At the DFT (LDA) level, SnBi4Se7 (#164) (remark: doubtful: the gap is so narrow that the bands may be inverted) shows a conduction-band effective mass of 0.12 m_0. At the DFT (PBEsol) level, InAsS4 (#82) shows a conduction-band effective mass of 0.77 m_0. According to r2SCAN+D3(BJ)-ATM, ordered CdSn0.5Si0.5As2 (#82) has a conduction-band effective mass of 0.05 m_0. According to optB88-vdW, CdAt2 (R-3m) has a conduction-band effective mass of 0.13 m_0. According to mBEEF, BaSnHgO2Cl2 (#8) has a conduction-band effective mass of 1.13 m_0. At the TASK level, Mg3BeP2O (#123) shows a conduction-band effective mass of 0.40 m_0. According to rev-vdW-DF2, RbK2ScBr6 (#146) (remark: doubtful) has a conduction-band effective mass of 4.39 m_0. At the DFT (r2SCAN) level, K2LiI2Br (#71) shows a conduction-band effective mass of 0.35 m_0. According to DFT (LDA), ordered Cd0.25Zn0.75Te0.5S0.5 (#38) has a conduction-band effective mass of 0.08 m_0. At the PBEsol+D3(BJ) level, ordered SbSI0.75Cl0.25 (#8) shows a conduction-band effective mass of 0.36 m_0. At the rVV10 level, AgBiW2O8 (#2) shows a conduction-band effective mass of 1.03 m_0. According to DFT (PBEsol), ordered AlAs0.25Sb0.75 (#156) (remark: doubtful: the gap is so narrow that the bands may be inverted) has a conduction-band effective mass of 0.10 m_0. At the DFT (r2SCAN) level, Li3TlI4 (Cmmm) shows a conduction-band effective mass of 0.37 m_0. According to DFT (LDA), ordered Cs0.5Rb0.5CaSb (#99) has a conduction-band effective mass of 0.55 m_0. According to LDA+U, Co2P2SeS (P21) (remark: doubtful) has a conduction-band effective mass of 2.03 m_0. At the DFT (LDA) level, Cs4AuCl3 (#221) shows a conduction-band effective mass of 0.55 m_0. According to DFT (r2SCAN), AgGa3As2Te2 (P-4m2) (remark: doubtful: the gap is so narrow that the bands may be inverted) has a conduction-band effective mass of 0.04 m_0. According to DFT (r2SCAN), ordered Cd0.25Mg0.75Te0.25S0.25Se0.5 (#38) has a conduction-band effective mass of 0.21 m_0. According to TASK, Pb3STeSe (#63) has a conduction-band effective mass of 0.21 m_0. According to DFT (r2SCAN), SnPtO4 (P2/m) has a conduction-band effective mass of 0.62 m_0. According to r2SCAN+D3(BJ)-ATM, Sr4SbBr5 (#12) has a conduction-band effective mass of 0.46 m_0. At the DFT (LDA) level, MgMoO4 (#63) (remark: doubtful) shows a conduction-band effective mass of 3.04 m_0. At the DFT (r2SCAN) level, LuTaO4 (#36) shows a conduction-band effective mass of 1.63 m_0. At the optB88-vdW level, CuCd2AlSe4 (#121) shows a conduction-band effective mass of 0.09 m_0. According to TASK, K5AuI4 (#139) has a conduction-band effective mass of 0.78 m_0. At the DFT (r2SCAN) level, Al5Bi3Se3 (#25) shows a conduction-band effective mass of 0.10 m_0. At the r2SCAN+rVV10+SOC level, Rb2TlInBr4 (P2/m) shows a conduction-band effective mass of 0.46 m_0. According to DFT (PBEsol), InAl5As3P3 (P3m1) has a conduction-band effective mass of 0.33 m_0. According to mBEEF, Bi2S2Se (Pnnm) (remark: doubtful) has a conduction-band effective mass of 0.18 m_0. At the DFT (r2SCAN) level, SrCaTiPtO6 (I-4) (remark: doubtful) shows a conduction-band effective mass of 0.42 m_0. According to DFT (PBEsol), ordered Li3Sb0.25As0.75 (#221) has a conduction-band effective mass of 0.36 m_0. At the DFT (PBEsol) level, SrAgAsO4 (Cmcm) shows a conduction-band effective mass of 0.36 m_0.